formula  system  theory  remark  length of the shortest adsorbate-to-surface N-Hf bond [Å]  length of the shortest adsorbate-to-surface Sn-O bond [Å]  largest adsorption-induced change in Sn-N bond length [Å]  largest adsorption-induced change in C-N bond length [Å]  largest adsorption-induced change in C-H bond length [Å]
Sn(NMe2)4 adsorbed on fluorinated monoclinic HfO2(001), with 7.6 bridging F per nm²  coverage 0.95 per nm², intact  r²SCAN+rVV10  one of several forms of this termination; the surface is metastable, as it has a lower form  2.27  2.15  0.240  0.036  -0.015